DFT results

When ZnGeAs2 (I-42d) is measured, the hole mass is 0.4 m_e (chalcopyrite). r²SCAN predicts that chalcopyrite ZnGeAs2 has an electron density of states mass of 0.046 m_e, an effective density of conduction states at 300 K of 2.5e+17 per cm³, a distance to the next conduction band of 0.81 eV, a hole mass of 0.30 m_e, a hole density of states mass of 0.43 m_e and an effective density of valence states at 300 K of 7e+18 per cm³.
r²SCAN gives CuRaP2O7 (space group P-1) an electron density of states mass of 16 m_e, an effective density of conduction states at 300 K of 1.6e+21 per cm³, a distance to the next conduction band of its spin of 0.00 eV, a hole density of states mass of 20 m_e, an effective density of valence states at 300 K of 2.3e+21 per cm³ and a distance to the next valence band of its spin of 0.04 eV.
r²SCAN predicts that Cs2PbS2O8 (space group R-3m) has an electron density of states mass of 3.1 m_e, an effective density of conduction states at 300 K of 1.4e+20 per cm³, a distance to the next conduction band of 0.81 eV, a hole mass of 3.3 m_e, a hole density of states mass of 8.2 m_e and an effective density of valence states at 300 K of 5.9e+20 per cm³.
r2SCAN+U predicts that FeV2P3O12 (space group P-1) has an electron density of states mass of 9.2 m_e, an effective density of conduction states at 300 K of 7e+20 per cm³, a distance to the next conduction band of its spin of 0.00 eV, a distance to the conduction bottom of the other spin of 1.03 eV, a hole mass of 5.0 m_e and a hole density of states mass of 4.1 m_e.
r2SCAN+rVV10 gives Tl2PbI2Br2 (space group I4/mmm) an electron density of states mass of 1.7 m_e, an effective density of conduction states at 300 K of 5.4e+19 per cm³, a distance to the next conduction band of 0.00 eV, a hole mass of 0.30 m_e, a hole density of states mass of 0.57 m_e and an effective density of valence states at 300 K of 1.1e+19 per cm³.
r²SCAN predicts that WMgLaNaO6 (space group C2/m) has an electron density of states mass of 3.0 m_e, an effective density of conduction states at 300 K of 1.3e+20 per cm³, a distance to the next conduction band of 0.18 eV, a hole mass of 4.0 m_e, a hole density of states mass of 6.7 m_e and an effective density of valence states at 300 K of 4.3e+20 per cm³.
When ZnO (P63mc) is measured, the hole mass is 0.59 m_e (overall value). r²SCAN predicts that ZnO (space group P3m1) has an electron density of states mass of 0.19 m_e, an effective density of conduction states at 300 K of 2.1e+18 per cm³, a distance to the next conduction band of 1.58 eV, a hole mass of 2.0 m_e, a hole density of states mass of 3.2 m_e and an effective density of valence states at 300 K of 1.5e+20 per cm³.
r²SCAN gives BaYGe4N7 (space group P63mc) an electron density of states mass of 0.26 m_e, an effective density of conduction states at 300 K of 3.4e+18 per cm³, a distance to the next conduction band of 0.72 eV, a hole mass of 2.2 m_e, a hole density of states mass of 5.8 m_e and an effective density of valence states at 300 K of 3.5e+20 per cm³.
r2SCAN+rVV10 predicts that Cs2ZnTiS4 (space group Fddd) has an electron density of states mass of 2.4 m_e, an effective density of conduction states at 300 K of 9.1e+19 per cm³, a distance to the next conduction band of 0.00 eV, a hole mass of 2.3 m_e, a hole density of states mass of 4.6 m_e and an effective density of valence states at 300 K of 2.4e+20 per cm³.
r2SCAN+rVV10 predicts that C15H15NO5 (space group P-1) has an electron density of states mass of 8.5 m_e, an effective density of conduction states at 300 K of 6.3e+20 per cm³, a distance to the next conduction band of 0.01 eV, a hole mass of 5.3 m_e, a hole density of states mass of 5.1 m_e and an effective density of valence states at 300 K of 2.9e+20 per cm³.
r2SCAN+rVV10 predicts that OsBr5 (space group P-1) has an electron density of states mass of 8.2 m_e, an effective density of conduction states at 300 K of 5.8e+20 per cm³, a distance to the next conduction band of its spin of 0.00 eV, a hole mass of 3.1 m_e, a hole density of states mass of 5.0 m_e and an effective density of valence states at 300 K of 2.8e+20 per cm³.
r2SCAN+U gives Cs3CoF5 (space group I4/mcm) an electron density of states mass of 7.6 m_e, an effective density of conduction states at 300 K of 5.2e+20 per cm³, a distance to the next conduction band of its spin of 0.00 eV, a distance to the conduction bottom of the other spin of 0.02 eV, a hole density of states mass of 21 m_e and an effective density of valence states at 300 K of 2.5e+21 per cm³.
r²SCAN gives Ra2Cu2CmNbO8 (space group P4/mmm) an electron density of states mass of 2.0 m_e, an effective density of conduction states at 300 K of 7.1e+19 per cm³, a distance to the next conduction band of its spin of 0.00 eV, a hole mass of 4.4 m_e, a hole density of states mass of 4.3 m_e and an effective density of valence states at 300 K of 2.2e+20 per cm³.
r²SCAN gives Sr6N3HCl2 (space group P-3m1) an electron density of states mass of 1.9 m_e, an effective density of conduction states at 300 K of 6.7e+19 per cm³, a distance to the next conduction band of 0.05 eV, a hole mass of 16 m_e, a hole density of states mass of 22 m_e and an effective density of valence states at 300 K of 2.6e+21 per cm³.
r2SCAN+rVV10 predicts that C14H12CuN4O4 (space group P21/c) has an electron density of states mass of 15 m_e, an effective density of conduction states at 300 K of 1.4e+21 per cm³, a distance to the next conduction band of its spin of 0.00 eV, a distance to the conduction bottom of the other spin of 1.25 eV, a hole density of states mass of 13 m_e and an effective density of valence states at 300 K of 1.1e+21 per cm³.
r2SCAN+rVV10 predicts that C11H20Cl2GeN2 (space group Cc) has an electron density of states mass of 4.4 m_e, an effective density of conduction states at 300 K of 2.3e+20 per cm³, a distance to the next conduction band of 0.00 eV, a hole mass of 28 m_e, a hole density of states mass of 15 m_e and an effective density of valence states at 300 K of 1.5e+21 per cm³.